Within RPBE, diffusion of the interstitial N along the coincidence interface of C54 TiSi2(001) with N-terminated wurtzite AlN(000-1) (matched at 4:9 surface cells, rotated by 0.1°, AlN strained by 2.5% and 1.9%, with a the shortest axis and c the longest) (remark: the same calculation in r2SCAN missed its lab check; an idealized interface) is found to have an energy of the defect at the boundary minus that of the same defect in bulk TiSi₂ of -1.99 eV.
The recoil ejection of Cu from the surface of initially bare Cu(110), then modified (added Cl: 11.2 per nm²) (kick along the outward normal to the Cu atom, which has 3 Cu-Cu and 3 Cu-Cl bonds to the surface and lies 0.84 Å below the highest atom, 0.72 nm² cell at 0 K, one trajectory after a recoil of 4.862 eV, the departing fragment being the kicked atoms with any ligands that hung on them, less any that have broken away) was studied in r2SCAN molecular dynamics, where its force opposing the fragment's departure at 155.77 fs equals 0.85 eV/Å, its force opposing the fragment's departure at 200.43 fs equals 1.67 eV/Å and its force opposing the fragment's departure at 262.94 fs equals 1.84 eV/Å.
WOCl4 adsorbed on Si-terminated tetragonal WSi2(112) precovered with 7.2 H per nm² (1.24 nm² cell) was studied in rev-vdW-DF2 (remark: this method missed its lab check on clean surfaces; the layer rearranges into a higher form than its reference, and a lower one may exist; an adsorbed state may be short-lived), where its shift in adsorption energy vs. the clean surface (positive if weaker) equals 0.70 eV.
F bound to the Ti vacancy in Ti₂CN (I4₁/amd) (F coordinated by 5 Ti and 1 C, host C displaced from the lattice sites) was studied in r²SCAN, where its F vibrational energy ħω (lowest of three modes, frozen host lattice) equals 32 meV, its second-lowest of the three local vibrational mode energies of F (host atoms fixed) equals 34 meV and its ħω_max of the three F modes (fixed host) equals 36 meV.